Calculated properties

With HSE06-D3(BJ)//r2SCAN+rVV10, we obtain for the reaction Al* + F* + SiI4(g) → AlI* + SiFI3(g) at a top Al atom (originally bonded to 6 F) on 6-fold site of α-AlF3(01-12) (1.92 nm² cell) (remark: not checked against measurements) a reaction energy of the ligand's uptake of -0.06 eV. With RPBE//r2SCAN+rVV10, we obtain for the reaction Zr(tfac)* + F* + Htfac(g) → Zr(tfac)2* + HF(g) (tfac = trifluoroacetylacetonate) at a top Zr atom (originally bonded to 6 F) on β-ZrF4(100) slab (1.54 nm² cell) (remark: not checked against measurements; a state may be metastable; crowded by its periodic images) a reaction energy of the ligand's uptake of 1.28 eV. Calculations on the reaction Hf(acac)2* + F* + Hacac(g) → Hf(acac)3* + HF(g) at a top Hf atom (originally bonded to 6 F; already out on the surface, 6.3 Å from its lattice site) on fluorinated monoclinic HfO2(-111), with 18.3 F per nm² (in a rebuilt form of the surface, 1.31 nm² cell) with RPBE//r2SCAN+rVV10 (remark: not checked against measurements; crowded by its periodic images; the surface has many rebuilt forms, and lower ones may exist; the surface is metastable, as it has a lower form) yield a reaction energy of the ligand's uptake of 0.99 eV. With r2SCAN+rVV10, we obtain for the reaction Al* + F* + C2H6(g) → Al(C2H5)* + HF(g) at a top Al atom (originally bonded to 3 N and 3 F) on AlN(0001), with three F for every four top Al atoms (1.33 nm² cell) (remark: not checked against measurements; the polar slab has an unscreened field) a reaction energy of the ligand's uptake of 1.77 eV. With rev-vdW-DF2//r2SCAN+rVV10, we obtain for the reaction La* + Cl* + H(Me2amd)(g) → La(Me2amd)* + HCl(g) (Me2amd = N,N'-dimethylacetamidinate) at a top La atom (originally bonded to 8 Cl) on (10-10)-oriented LaCl3 surface (1.96 nm² cell) (remark: not checked against measurements) a reaction energy of the ligand's uptake of 0.49 eV. With r2SCAN+rVV10, we obtain for the reaction MgCl2* + DME(g) → MgCl2(DME)* (DME = 1,2-dimethoxyethane) at a top Mg atom (originally bonded to 5 O) on (100)-oriented MgO with a clean surface (1.41 nm² cell) (remark: not checked against measurements; a state may be metastable) a reaction energy of the ligand's uptake of -1.31 eV. Calculations on the reaction Sn* + THF(g) → Sn(THF)* at a top Sn atom (originally bonded to 6 F) on (001)-oriented SnF4 surface (1.65 nm² cell) with HSE06-D3(BJ)//r2SCAN+rVV10 (remark: not checked against measurements) yield a reaction energy of the ligand's uptake of -1.17 eV. Calculations on the reaction GaCl3* + N2H4(g) → GaCl3(N2H4)* at a top Ga atom (originally bonded to 3 O) on clean β-Ga2O3(010) (1.37 nm² cell) with ωB97M-V//r2SCAN+rVV10 (remark: not checked against measurements; a state may be metastable; the surface is metastable, as it has a lower form) yield a reaction energy of the ligand's uptake of -1.57 eV. With HSE06-D3(BJ)//r2SCAN+rVV10, we obtain for the reaction YCl3* + PEt3(g) → YCl3(PEt3)* at a top Y atom (originally bonded to 5 O) on Y2O3 (bixbyite), (111) surface, no adsorbates (1.94 nm² cell) (remark: not checked against measurements; a state may be metastable) a reaction energy of the ligand's uptake of -0.67 eV. Calculations on the reaction Pd* + Cl* + HI(g) → PdI* + HCl(g) at a top Pd atom (originally bonded to 4 Cl) on α-PdCl2(110) slab (1.55 nm² cell) with RPBE//r2SCAN+rVV10 (remark: not checked against measurements) yield a reaction energy of the ligand's uptake of -0.56 eV. With rev-vdW-DF2//r2SCAN+rVV10, we obtain for the reaction Al(Me2amd)2* + F* + H(Me2amd)(g) → Al(Me2amd)3* + HF(g) (Me2amd = N,N'-dimethylacetamidinate) at a top Al atom (originally bonded to 3 F and 3 O) on fluorinated alpha-Al2O3(0001), 10.2 F/nm² (in a rebuilt form of the surface, 1.37 nm² cell) (remark: not checked against measurements; a state may be metastable; the surface has many rebuilt forms, and lower ones may exist) a reaction energy of the ligand's uptake of 1.24 eV. Calculations on the reaction Mn* + Cl* + HNMe2(g) → Mn(NMe2)* + HCl(g) at a top Mn atom (originally bonded to 5 Cl) on (10-14)-oriented MnCl2 surface (1.58 nm² cell) with RPBE//r2SCAN+rVV10 (remark: not checked against measurements) yield a reaction energy of the ligand's uptake of 1.25 eV. With r2SCAN+rVV10, we obtain for the reaction Sn(OiPr)3* + F* + iPrOH(g) → Sn(OiPr)4* + HF(g) at a top Sn atom (originally bonded to 5 O and 1 F) on SnO2(110) (rutile, fluorinated, F coverage 9.3 nm⁻²) (1.29 nm² cell) (remark: not checked against measurements; a state may be metastable; crowded by its periodic images; sensitive to the slab's thickness) a reaction energy of the ligand's uptake of 0.79 eV. Calculations on the reaction Ga* + F* + Zn(C2H5)2(g) → Ga(C2H5)* + ZnF(C2H5)(g) at a top Ga atom (originally bonded to 6 F) on sixfold-coordinated site on GaF3(01-12) (2.01 nm² cell) with RPBE//r2SCAN+rVV10 (remark: not checked against measurements; a state may be metastable) yield a reaction energy of the ligand's uptake of -0.30 eV. Calculations on the reaction Hf(py)* + pyridine(g) → Hf(py)2* (py = pyridine) at a top Hf atom (originally bonded to 6 F) on amorphous HfOF2 (1.39 nm² cell) with HSE06-D3(BJ)//r2SCAN+rVV10 (remark: not checked against measurements; a state may be metastable; one site of one small amorphous model) yield a reaction energy of the ligand's uptake of -1.67 eV. With rev-vdW-DF2//r2SCAN+rVV10, we obtain for the reaction In* + NMe3(g) → In(NMe3)* at a top In atom (originally bonded to 6 F) on (01-12)-oriented InF3 surface (1.17 nm² cell) (remark: not checked against measurements; a state may be metastable) a reaction energy of the ligand's uptake of -1.14 eV. Calculations on the reaction SrI* + F* + SiI4(g) → SrI2* + SiFI3(g) at a top Sr atom (originally bonded to 7 F) on (111)-oriented SrF2 surface (1.29 nm² cell) with r2SCAN+rVV10 (remark: not checked against measurements; a state may be metastable) yield a reaction energy of the ligand's uptake of -0.61 eV. With ωB97M-V//r2SCAN+rVV10, we obtain for the reaction Ti(CH3COO)2* + CH3COOH(g) → Ti(CH3COO)3* + H* (on O) at a top Ti atom (originally bonded to 5 O) on bare anatase TiO2(101) surface (1.55 nm² cell) (remark: not checked against measurements; a state may be metastable) a reaction energy of the ligand's uptake of -1.06 eV. With rev-vdW-DF2//r2SCAN+rVV10, we obtain for the reaction La(acnac)* + Hacnac(g) → La(acnac)2* + H* (on O) (acnac = 4-iminopent-2-en-2-olate) at a top La atom (originally bonded to 6 O) on bare hexagonal La2O3(0001) (1.20 nm² cell) (remark: not checked against measurements; crowded by its periodic images) a reaction energy of the ligand's uptake of -1.44 eV.